According to HSE06@PBE, tetragonal Mg₂SnSiN₄ (space group I4̄, tetragonal) (under biaxial strain of +1% in the (001) plane) has a calculated band gap of 3.33 eV.